{"compound": "Mo_3 cluster on α-Al2O3(0001) hydroxylated with 15.3 bridging OH per nm²", "system": "unreacted on the surface", "method": "PBEsol", "remark": "the same calculation in r2SCAN+rVV10 missed its lab check; the flat form isn't level", "energy of the heaped or upright form less the flat-lying form [eV]": -0.03}
{"compound": "Si(111) slab with every first-layer Si singly terminated by H", "system": "Cl atom (in Cl3Hf; bonded to Hf; one of 3 alike) of the adsorbed product of the step Si-H* + HfCl4 → Si-HfCl3* + HCl, at a coverage of 0.87/nm²", "method": "r2SCAN on r2SCAN+rVV10 geometries", "remark": "the product may have lower forms", "ground-state partial charge on Cl from Bader analysis [e]": -0.58, "net Bader charge of the core-ionized chlorine atom, core-hole charge included [e]": 0.10, "extra electrons in the adsorbate's Bader volumes with the core hole relative to the ground state (overestimate of charge transfer)": 0.31}
{"compound": "perovskite SrTiO3", "system": "(110) film clamped to the lattice of BaSnO3, space group Cc, pseudocubic axes a ≤ b, single domain at 0 K and fixed strain", "method": "LDA", "remark": "the same calculation in r2SCAN+rVV10 missed its lab check; the cell is polar, so this may be a frozen ferroelectric's response; omits the quantum motion that keeps real SrTiO3 non-polar", "smallest principal value of the zero-frequency dielectric tensor": 25.5, "second-largest principal static dielectric constant": 43.8, "largest eigenvalue of the static dielectric tensor": 76.2}
{"compound": "free pair of neutral helium and technetium atoms", "system": "lowest-lying state found, measured from the free-atom dissociation limit", "method": "scalar-relativistic Hartree-Fock", "remark": "not checked against measurements", "interatomic potential energy U(r) at r = 1.3 Å [eV]": 6.528, "interatomic potential energy U(r) at r = 1.4 Å [eV]": 4.661, "interatomic potential energy U(r) at r = 1.5 Å [eV]": 3.407, "interatomic potential energy U(r) at r = 1.6 Å [eV]": 2.596, "interatomic potential energy U(r) at r = 1.8 Å [eV]": 1.589, "interatomic potential energy U(r) at r = 2 Å [eV]": 1.053}